DFT results

Within HSE12, a neutral vacancy on the S sublattice (V_S) (site 2 of 7) in a sheet of ordered HfS1.75Se0.25 (36-atom cell) is found to have a calculated widest DOS gap near the Fermi level EF of 1.763 eV and a highest spin moment of any atom of 0.138 μ_B. In3PAsSb (Pm) was studied in r²SCANh (remark: doubtful), where its calculated widest DOS gap near the Fermi level EF equals 0.216 eV and its calculated HOMO-LUMO energy gap ΔEHL equals 0.216 eV. Within HSE12+SOC, Sn2Hf2Ge4SO15 (Cm) (close pair) (remark: doubtful: the cells may differ in a second way, such as a distortion that only some of them made, so their differences needn't come from the stated change) is found to have a calculated widest DOS gap near the Fermi level EF of 2.816 eV and a calculated HOMO-LUMO energy gap ΔEHL of 2.816 eV. Within HSE06, Y substituting for Sr in SrCaZnP2 (Cmc21) (1 in 6) is found to have a calculated widest DOS gap near the Fermi level EF of 1.373 eV and a calculated HOMO-LUMO energy gap ΔEHL of 0.000 eV. Al2BaTe4 (P4/nbm) was studied in PBEsol, where its calculated widest DOS gap near the Fermi level EF equals 1.387 eV and its calculated HOMO-LUMO energy gap ΔEHL equals 1.387 eV. Within HSE06, a neutral Al-on-Ga antisite (Al_Ga) in ordered In0.125Ga0.25Al0.625N (C222) (32-atom cell) is found to have a calculated widest DOS gap near the Fermi level EF of 3.865 eV and a calculated HOMO-LUMO energy gap ΔEHL of 3.865 eV. BiSb2Te3 (P-3m1) was studied in PBEsol0 (remark: doubtful), where its calculated widest DOS gap near the Fermi level EF equals 0.322 eV and its calculated HOMO-LUMO energy gap ΔEHL equals 0.322 eV. A neutral vacancy on the Te sublattice (V_Te) (site 3 of 3) in CdPb5Se3Te3 (P3m1) (36-atom cell) was studied in LDA, where its calculated widest DOS gap near the Fermi level EF equals 0.322 eV and its calculated HOMO-LUMO energy gap ΔEHL equals 0.322 eV. Ga substituting for Zn (Ga_Zn) (site 2 of 2) in wurtzite-derived MoZn3N4 (1 in 12) was studied in r²SCAN+D3(BJ)-ATM, where its calculated widest DOS gap near the Fermi level EF equals 2.252 eV and its calculated HOMO-LUMO energy gap ΔEHL equals 0.000 eV. Within PBEsol, P substituting for S in CuBSSe (I212121) (1 in 8) (remark: doubtful: the moment doesn't fit the electron count, so bands are partly filled on this k-mesh) is found to have a calculated widest DOS gap near the Fermi level EF of 1.247 eV and a calculated HOMO-LUMO energy gap ΔEHL of 0.000 eV. Within PBEsol, As substituting for S (As_S) in ordered Mg0.25Cd0.5Hg0.25S (I-42m) (1 in 16) (remark: doubtful) is found to have a calculated widest DOS gap near the Fermi level EF of 0.723 eV. A neutral As-on-Al antisite (As_Al) (next to 1 As and 3 Sb) in ordered In0.5Al0.5As0.375Sb0.625 (Cm) (32-atom cell) was studied in HSE06, where its calculated widest DOS gap near the Fermi level EF equals 0.418 eV and its calculated HOMO-LUMO energy gap ΔEHL equals 0.418 eV. ScCaAsO (Pmma) was studied in HSE06, where its calculated widest DOS gap near the Fermi level EF equals 0.465 eV and its calculated HOMO-LUMO energy gap ΔEHL equals 0.465 eV. Within HSE06+D3(BJ), Ta substituting for Hf (site 4 of 4) in Hf4ZrS2Se8 (P3m1) (1 in 12) (remark: doubtful) is found to have a calculated widest DOS gap near the Fermi level EF of 0.358 eV, a net magnetic moment of the simulation cell (spin only) of 0.500 μ_B and a highest spin moment of any atom of 0.229 μ_B. Cd2Pb3S5 (C2/m) was studied in HSE06, where its calculated widest DOS gap near the Fermi level EF equals 1.475 eV and its calculated HOMO-LUMO energy gap ΔEHL equals 1.475 eV. RbCN4HO (P-1) was studied in r²SCAN50, where its calculated widest DOS gap near the Fermi level EF equals 8.241 eV and its calculated HOMO-LUMO energy gap ΔEHL equals 8.241 eV.